surface-hydroxylated m-ZrO2(001) having 7.5 bridging hydroxyls (OH) per nm² and then taking up 0.9 HCl/nm², lateral cell area of 1.07 nm²
functional: r²SCAN+rVV10
remark: from a provisional projection
mean ICOHP per Cl–Zr bond, added Cl with 1 Zr neighbours: -3.16 eV
ICOBI-derived mean bond order of Cl–Zr bonds formed by added Cl having 1 Zr in the first coordination shell: 0.52